The reaction O-H* + HfCp(NMe2)3 → O-Hf(C5H5)(NMe2)2* + HNMe2 (HfCp(NMe2)3 = (cyclopentadienyl)tris(dimethylamido)hafnium) at a full inhibitor layer of (dimethylamino)dimethyl(octyl)silane (bound by SiMe2(nOct)(NMe2) + H* → SiC10H23* + C2H7N; 2.8 per nm²) on a-SiO<sub>2</sub> with an OH site density of 4.1 sites/nm² (10 Pa gas pressure, 1.45 nm² cell) was studied in transition-state theory on rev-vdW-DF2//r2SCAN+rVV10 (remark: not checked against measurements; from a constrained structure, not a true saddle; one patch of a glass that a learned potential made; the final products' energy is unknown; the slab has a lower form; with estimated vibrations), where its lg(r<sub>net</sub> / s⁻¹) per site, competing pathways excluded, T = 150 °C equals -55.4, its lg(r<sub>net</sub> / s⁻¹) per site, competing pathways excluded, T = 250 °C equals -45.8 and its lg(r<sub>net</sub> / s⁻¹) per site, competing pathways excluded, T = 350 °C equals -39.2.
The reaction [C4H9S]* + ZrCp(NMe2)3 → NMe2* + [C4H9S]Zr(C5H5)(NMe2)2 (ZrCp(NMe2)3 = (cyclopentadienyl)tris(dimethylamido)zirconium) at a full inhibitor layer of butanethiol (bound by BuSH + OH* → C4H9S* + H2O; 3.3 per nm²), less one molecule per cell, on a-HfO<sub>2</sub> with an OH site density of 6.7 sites/nm² (10 Pa gas pressure, 1.19 nm² cell) was studied in transition-state theory on ωB97M-V//r2SCAN+rVV10 (remark: not checked against measurements; in the adsorbed product the ligand only bridges to the surface; no saddle was found; one patch of a glass that a learned potential made; the products lie above the transition state; with estimated vibrations), where its lg(r<sub>net</sub> / s⁻¹) per site, competing pathways excluded, T = 150 °C equals -8.5, its lg(r<sub>net</sub> / s⁻¹) per site, competing pathways excluded, T = 250 °C equals -9.1 and its lg(r<sub>net</sub> / s⁻¹) per site, competing pathways excluded, T = 350 °C equals -7.1.
TaCl5 adsorbed on a full inhibitor layer of butanethiol (bound by BuSH → C4H9S* + ½ H2; 6.1 per nm²), less one molecule per cell, on bare W(110) surface (lateral cell area: 1.48 nm²) was studied in transition-state theory on r2SCAN+rVV10 (remark: not checked against measurements; it binds more strongly between the inhibitors; rates may be too high at low temperature; the adsorbed precursor is ionized, so this holds only at about one per cell; the reference layer relaxed to a lower form; with estimated vibrations), where its Arrhenius E<sub>a</sub> for molecular desorption at 400 °C equals 0.86 eV, its log10 of the pre-exponential factor for molecular desorption in s⁻¹ at 400 °C equals 16.7, its log10 of the rate coefficient for molecular desorption in s⁻¹ at 250 °C equals 8.4, its log10 of the rate coefficient for molecular desorption in s⁻¹ at 400 °C equals 10.3 and its log10 of the rate coefficient for molecular desorption in s⁻¹ at 550 °C equals 11.4.
The reaction MoF6 → MoF5* + F* on TiN(111) with NH adsorbed at full coverage in the would-be N positions of the next layer (10 Pa gas pressure, 0.93 nm² cell) was studied in transition-state theory on rev-vdW-DF2//r2SCAN+rVV10 (remark: this method missed its lab check on sticking probabilities; a structure isn't fully relaxed), where its log10 of the backward rate constant (s⁻¹) at 250 °C equals 4.4.
The reaction [C8H20NSi]* + Ru(EtCp)2 → EtCp* + [C8H20NSi]Ru(EtCp)* (Ru(EtCp)2 = bis(ethylcyclopentadienyl)ruthenium) at a full inhibitor layer of (tert-butyl)(dimethylamino)dimethylsilane (bound by SiMe2(tBu)(NMe2) → SiC8H20N* + ½ H2; 1.9 per nm²) on bare Ru(0001) (1.57 nm² cell, gas at 10 Pa) was studied in transition-state theory on rev-vdW-DF2//r2SCAN+rVV10 (remark: not checked against measurements; from a constrained structure, not a true saddle; with estimated vibrations), where its decadic logarithm of the rate coefficient in s⁻¹ for reaction out of the adsorbed state at 250 °C equals -43.0.
Within transition-state theory on r2SCAN+rVV10, the reaction Ru(dmpd)2 → Ru(dmpd)* + dmpd* (Ru(dmpd)2 = bis(2,4-dimethylpentadienyl)ruthenium) at a full inhibitor layer of butanethiol (bound by BuSH → C4H9S* + ½ H2; 6.1 per nm²) on bare Cu(111) surface (10 Pa gas pressure, 1.48 nm² cell) (remark: not checked against measurements; a surface atom is drawn up, over an unknown barrier; from a constrained structure, not a true saddle; with estimated vibrations) is found to have a log10 of the prefactor of the reaction from the adsorbed state in s⁻¹ at 250 °C of 14.4 and a decadic logarithm of the rate coefficient in s⁻¹ for reaction out of the adsorbed state at 250 °C of -27.9.
Within r2SCAN+rVV10, the reaction Mo(C6H6)2 → Mo(C6H6)* + C6H6 on wurtzite CoO(0001) with 5.7 bridging OH per nm² (a model of cobalt's native oxide) (1.40 nm² cell) (remark: not checked against measurements; a structure isn't fully relaxed) is found to have a ΔE<sub>rxn</sub> (separated reactants → adsorbed products) of -0.35 eV and a reaction energy between isolated reactants and isolated products of -0.33 eV.
Within r2SCAN+rVV10, the reaction Ru(EtCp)2 → C14H17Ru* + H* (by C-H scission, on the surface's metal atoms; Ru(EtCp)2 = bis(ethylcyclopentadienyl)ruthenium) on Mo(110), with half a layer of O in threefold hollows (2×1) (1.12 nm² cell) is found to have a d<sub>TS</sub>(C–H) of the bond cleaved in the reaction of 1.51 Å, a lower bound on the imaginary frequency along the reaction coordinate at the transition state of 1098 1/cm and a ZPE correction to the transition-state energy, relative to the separated reactants of -0.17 eV.